[rev-vdW-DF2] I scission step SiIOC(CH3)(CHC(CH3)(O))* → SiOC(CH3)(CHC(CH3)(O))* + I* on the Co/Si termination of CoSi2(110) (remark: not checked against measurements): surface reaction energy ΔE, each adsorbate in its own cell = 0.10 eV